First-principles data

crystal, space group, method, result
CrUSe4, "P2/m, no. 10", r2SCAN+rVV10, density-of-states mass m_d* for holes 3.1 m_e; valence-band effective DOS at 300 K 1.3e+20 cm⁻³; valence-band separation E_v1 − E_v2 within the VBM spin channel 0.09 eV
LiPtBr4, "P2_1/c, no. 14", r2SCAN+rVV10, density-of-states mass m_d* for holes 9.6 m_e; valence-band effective DOS at 300 K 7.4e+20 cm⁻³; valence-band separation E_v1 − E_v2 within the VBM spin channel 0.00 eV
PrO(NO3), "Aem2, no. 39", r2SCAN+rVV10, density-of-states mass m_d* for holes 8.4 m_e; valence-band effective DOS at 300 K 6.1e+20 cm⁻³; energy spacing of the two uppermost valence bands 0.11 eV
InSn(BF4)F2, "C2, no. 5", r2SCAN+rVV10, density-of-states mass m_d* for holes 1.4 m_e; valence-band effective DOS at 300 K 4.3e+19 cm⁻³; energy spacing of the two uppermost valence bands 2.21 eV
ZrGeTeSe3, "Cmc2_1, no. 36", r2SCAN+rVV10, density-of-states mass m_d* for holes 0.69 m_e; valence-band effective DOS at 300 K 1.4e+19 cm⁻³; energy spacing of the two uppermost valence bands 0.06 eV
HgTaI6, "C2/m, no. 12", r2SCAN+rVV10, density-of-states mass m_d* for holes 3.9 m_e; valence-band effective DOS at 300 K 1.9e+20 cm⁻³; valence-band separation E_v1 − E_v2 within the VBM spin channel 0.44 eV
Na2Mg(SO3)2·2H2O, "P-1, no. 2", r2SCAN+rVV10, density-of-states mass m_d* for holes 23 m_e; valence-band effective DOS at 300 K 2.8e+21 cm⁻³; energy spacing of the two uppermost valence bands 0.13 eV
C15H10CsNO5, P21, r2SCAN+rVV10, density-of-states mass m_d* for holes 8.8 m_e; valence-band effective DOS at 300 K 6.5e+20 cm⁻³; energy spacing of the two uppermost valence bands 0.00 eV
C6H16I4N2Pb, "P2_1/c, no. 14", r2SCAN+rVV10, density-of-states mass m_d* for holes 0.95 m_e; valence-band effective DOS at 300 K 2.3e+19 cm⁻³; energy spacing of the two uppermost valence bands 0.43 eV
LiGa(BO3)(OH)·H2O, Cc, r2SCAN+rVV10, density-of-states mass m_d* for holes 9.4 m_e; valence-band effective DOS at 300 K 7.2e+20 cm⁻³; energy spacing of the two uppermost valence bands 0.00 eV
Zn2RuCl8, "P-1, no. 2", r2SCAN+rVV10, density-of-states mass m_d* for holes 6.9 m_e; valence-band effective DOS at 300 K 4.6e+20 cm⁻³; valence-band separation E_v1 − E_v2 within the VBM spin channel 0.38 eV
C5H3CuN5O2, C2/c, r2SCAN+rVV10, density-of-states mass m_d* for holes 13 m_e; valence-band effective DOS at 300 K 1.2e+21 cm⁻³; valence-band separation E_v1 − E_v2 within the VBM spin channel 0.00 eV